Computed values

* Ti3Te2 (space group I4/mmm): rVV10 density of states N(E) averaged over approximately EF ± 0.4 eV 0.920 states/eV per atom
* Ga3AlNAs3 (space group Pmm2), Ti substituting for Ga (site 3 of 3), 1 in 12: HISS calculated largest energy gap near the Fermi level 1.041 eV, calculated gap between the highest occupied and lowest unoccupied levels 1.041 eV, net spin magnetisation per cell 1 μB, largest on-site spin moment 0.726 μB
* Co3AgCu3 (space group R3m), (11-20) facet, t_film = 3.8 Å: LDA WF 4.37 eV
* FePt2Ni8, film, in (100) orientation,, film thickness ~12 Å, plane indexed on the ordered lattice, Co replacing the outermost Pt atoms: PBEsol WF 4.50 eV